DFT results

| compound | symmetry | system | method | remark | result | lab value |
|---|---|---|---|---|---|---|
| zinc-blende GaN | F-43m | at 8 GPa | HSEsol | - | calculated lowest direct band-gap energy E_dir 3.418 eV | GaN (zincblende, F-43m) at ambient pressure: band gap = 3.3 eV (low temperature) |
| Ba2HFCl2 | P-4m2, No. 115 | cell parameters taken from Sr2HFCl2 | DFT (r2SCAN) | without LO-TO splitting | highest-frequency Γ mode without LO–TO splitting 968 cm^-1 | - |
| InAlPSb | P-4m2, No. 115 | - | SG4 | - | volume 26.8 Å3/atom | - |
| Ba2SnNbO6 | Fm-3m, No. 225 | cell parameters taken from Ba2SnBiO6 | DFT (PBEsol) | - | calculated VBM–CBM gap 0.00 eV | - |